| formula | system | method | remark | infrared intensity (per cell, field normal to the surface) [km/mol] |
|---|---|---|---|---|
| α-cristobalite SiO2(101) surface with 4.9 single silanol groups per nm² | band of the Si-O stretch of O bonded to Hf and Si (mixed with the Hf-O stretch of O bonded to Hf and Si; one mode per cell) at the reacting site before the step O-HfCl3* + H2O2 → O-HfCl2(OOH)* + HCl (earlier: HfCl4 binds at O-H and loses Cl as HCl), 1.6 nm² supercell | rev-vdW-DF2 | not checked against measurements | 340 |